r²SCAN+rVV10 gives the band of the Ru-C stretch of CH bonded to two C and Ru (the higher in wavenumber of 2 such; one mode per cell) at the reacting site after the step Si-H* + RuCp2 → Si-Ru(C5H5)* + CpH on hydrogen-terminated silicon (100)-(2×1) with one hydrogen atom at each end of every dimer (simulation cell of 1.2 nm²) (remark: the product may have lower forms) a harmonic wavenumber of 421 cm-1 and a harmonic wavenumber with D in place of H of 396 cm-1.

HSE06 at r²SCAN's lattice predicts that the point defect Hᵢ in monoclinic hafnia (charge -1, C1 symmetry, local vibrational mode: the 3rd highest of 3) has a harmonic wavenumber of 1006 cm-1.

PBEsol at r²SCAN's lattice gives the Fᵢ-Hᵢ associate in monoclinic zirconium dioxide (charge +1, C1 symmetry, local vibrational mode: the highest of 2, mainly a stretch of O-H) a harmonic wavenumber of 3346 cm-1.

DFT-PBEsol predicts that the band of the O-H stretch of hydrogen-bonded OH bonded to Ga and In (one mode per cell) on amorphous InGaZnO4 with 6.9 OH per nm² (1.2 nm² cell) (remark: such values missed their lab check in r2SCAN+rVV10; one small patch, and a learned potential made the glass) has a harmonic wavenumber of 3112 cm-1.

rev-vdW-DF2 predicts that the band of the bend of OH bonded to Si (the 2nd highest in wavenumber of 3 such; one mode per cell) at the reacting site after the step O-H* + Mo(NtBu)2(NMe2)2 → O-Mo(NtBu)2(NMe2)* + HNMe2 on (101)-oriented alpha-cristobalite SiO₂ with 4.9 Q3 Si-OH surface sites per nm² (simulation cell of 1.6 nm²) (remark: such values missed their lab check in r2SCAN+rVV10; the product may have lower forms) has a harmonic wavenumber of 1010 cm-1.

ωB97X-D3(BJ) gives gaseous AlFCl (name: chlorofluoroaluminium) a harmonic wavenumber (mode 1 of 3 in ascending order) of 190 cm-1, a harmonic wavenumber (mode 2 of 3 in ascending order) of 516 cm-1 and a harmonic wavenumber (mode 3 of 3 in ascending order) of 836 cm-1.

RPBE predicts that the Sb_{Ge}-Hᵢ associate in germanium-I (at the measured lattice, charge 0, C3v symmetry, local vibrational mode: the 2nd highest of 2, a bend or wag of H across its bond to Ge, 2-fold degenerate) (remark: the cell may be too small) has a harmonic wavenumber (64-site cell, one k-point) of 724 cm-1.

RPBE at r²SCAN's lattice gives the Hᵢ-Hᵢ associate in cubic boron arsenide (charge 0, C3v symmetry, local vibrational mode: the 3rd highest of 6, a bend or wag of H across its bond to B, 2-fold degenerate) (remark: the cell may be too small) a harmonic wavenumber (64-site cell, one k-point) of 1074 cm-1.

DFT-PBEsol predicts that the band of the antisymmetric C-H stretch of CH3 bonded to N (2 modes per cell) at the reacting site before the step NMe2* + H* → HNMe2 (earlier: HNMe2 dissociates at a bond to H) on clean Ru(0001) surface (simulation cell of 1.0 nm²) (remark: such values missed their lab check in r2SCAN+rVV10) has a harmonic wavenumber (intensity-weighted mean) of 2973 cm-1.

DFT-r2SCAN predicts that the C_{O}-Mg_{Ga} associate in β-gallium(III) oxide (#12) (charge +2, at a 6-fold site of Ga and a 3-fold site of O, C1 symmetry, local vibrational mode: the highest of 2, mainly a stretch of O-C) (remark: its lab check passed, but had no case like this) has a harmonic wavenumber of 1094 cm-1, a harmonic wavenumber (¹³C in place of ¹²C at the defect's C) of 1066 cm-1 and a harmonic wavenumber (¹⁸O in place of ¹⁶O at an O 1.38 Å from the defect's C) of 1078 cm-1.

ωB97X-D3(BJ) gives gaseous TaOF2⁺ (singlet, cation of: difluorooxotantalum) a harmonic wavenumber (mode 1 of 6 in ascending order) of 162 cm-1, a harmonic wavenumber (mode 2 of 6 in ascending order) of 242 cm-1, a harmonic wavenumber (mode 3 of 6 in ascending order) of 287 cm-1, a harmonic wavenumber (mode 4 of 6 in ascending order) of 760 cm-1, a harmonic wavenumber (mode 5 of 6 in ascending order) of 772 cm-1 and a harmonic wavenumber (mode 6 of 6 in ascending order) of 1114 cm-1.

ωB97X-D3(BJ) gives gaseous SnH3 (name: tin trihydride) a harmonic wavenumber (mode 1 of 6 in ascending order) of 666 cm-1, a harmonic wavenumber (mode 2 of 6 in ascending order) of 721 cm-1, a harmonic wavenumber (mode 3 of 6 in ascending order) of 722 cm-1, a harmonic wavenumber (mode 4 of 6 in ascending order) of 1921 cm-1, a harmonic wavenumber (mode 5 of 6 in ascending order) of 1945 cm-1 and a harmonic wavenumber (mode 6 of 6 in ascending order) of 1945 cm-1.